First-principles data

an N vacancy near the interface of SiO2 on the polar faces of GaN (0.7 Å into the GaN from interface 2, the N face, (000-1), of GaN against SiO2, at a site bonded to 3 Ga + 1 Si) was studied in hybrid DFT (HSE06) (remark: one site in one model; a metastable level; this method missed its lab check; includes rebonding), where its Franck–Condon (vertical) charge transition level, 0 → -1, above the GaN valence band edge equals 3.75 eV, its ionic relaxation energy in charge state -1 after a vertical transition from charge state 0 equals 0.90 eV, its Franck–Condon (vertical) charge transition level, -1 → 0, above the GaN valence band edge equals 1.86 eV, its ionic relaxation energy in charge state 0 after a vertical transition from charge state -1 equals 0.99 eV and its configuration coordinate displacement ΔQ for the 0/-1 transition equals 5.1 amu^½ Å.